{"compound": "ZrIrPt", "space_group": "Pnma", "system": "wavelength: 450, thickness: 10", "method": "PBEsol, for the best-conducting or the mean polarisation", "lowest plasmon energy for the electric field along the most conductive direction or averaged over directions [eV]": 13.05}
{"compound": "AgZn2GaSe4", "space_group": "I-4", "method": "r²SCAN", "calculated energy gap [eV]": 1.0}
{"compound": "rock-salt PbTe", "space_group": "Fm-3m", "system": "(311) facet", "method": "r2SCAN+rVV10", "specific surface energy [J/m2]": 0.4}
{"compound": "NaCl3", "space_group": "R-3m", "method": "DD-r2SCANH", "DD-r²SCANH Eg(min. direct) − Eg(fundamental) [eV]": 0.22}
{"compound": "LaSbO2Se", "space_group": "I4mm", "method": "HSE06", "calculated energy gap [eV]": 2.0}
{"compound": "RbThSe4", "space_group": "Cmmm", "method": "r2SCAN+rVV10", "V/N [Å³ per atom]": 31}
{"compound": "CoCuBe2", "space_group": "P4/mmm", "method": "r²SCAN", "formation energy per atom [eV/atom]": -0.2}
{"compound": "KHCl2", "space_group": "Pnnm", "method": "r2SCAN+rVV10", "dn_avg/dP [10⁻³ per GPa]": 29.06, "highest AO figure of merit for longitudinal acoustic waves [10⁻¹⁵ s³/kg]": 27.18, "maximum Brillouin figure of merit n⁷p²/(ρv) [10⁻⁹ m² s/kg]": 386.4}
{"compound": "Lu2IrHg", "space_group": "Fm-3m", "method": "r²SCAN", "formation energy per atom [eV/atom]": -0.7}
{"compound": "MgPtO3", "space_group": "R3c", "method": "r²SCAN", "V/N [Å³ per atom]": 10}
{"compound": "Sr2OsH6", "space_group": "Fm-3m", "method": "HSE06", "calculated energy gap [eV]": 3.7}
{"compound": "Li2CaS2", "space_group": "P-3m1", "method": "r2SCAN+rVV10", "Fröhlich coupling constant for electrons": 2.00, "large-polaron binding energy Ep (electrons) [meV]": 101.2, "Fröhlich hole–LO-phonon coupling constant α": 2.08, "large hole polaron binding energy [meV]": 104.8, "total (electronic + ionic) dielectric constant used for polaron modeling": 8.6, "mode-averaged longitudinal polar-optical phonon energy [meV]": 49}
{"compound": "AuHS", "space_group": "C2/m", "method": "r2SCAN+D4", "remark": "without LO-TO splitting", "highest-frequency Γ mode without LO–TO splitting [1/cm]": 2588}
{"compound": "Cs2NaAlP2", "space_group": "Ibam", "method": "HSE06", "calculated energy gap [eV]": 2.3}
{"compound": "Ba2HfSe4", "space_group": "I4/mmm", "method": "r2SCAN+rVV10", "magnetic moment per atom [μB per atom]": 0.0}
{"compound": "Zn3Al4Zr3N10", "space_group": "R3m", "system": "gap: HSE06, wavelength: 589, thickness: 500", "method": "r2SCAN with independent particles and HSE06's gap, at 589 nm", "index of refraction at λ = 589 nm (if hν is below the direct bandgap)": 2.56, "birefringence at 589 nm (if below the direct band gap)": 0.092}